DFT results

Ge2MnReO6 (space group #225); r2SCAN (remark: doubtful); density of states N(E) averaged over approximately EF ± 0.2 eV: 0.338 states/eV per atom; spin polarization ratio near the Fermi energy: -14.28 %; maximum site-projected spin moment: 3.390 Bohr magnetons
MgIrSn2 (space group #63), +3% axial strain along [001] at fixed cross-section; PBEsol; density of states N(E) averaged over approximately EF ± 0.2 eV: 0.299 states/eV per atom; total energy per atom referenced to zero strain: 9.378 meV atom⁻¹; uniaxial stress σ (positive in tension): 4.927 GPa
Ba2Pd6GaAs (space group #166); optB86b-vdW; density of states N(E) averaged over approximately EF ± 0.2 eV: 0.330 states/eV per atom
Ag9Li (space group #47); WC; density of states N(E) averaged over approximately EF ± 0.2 eV: 0.262 states/eV per atom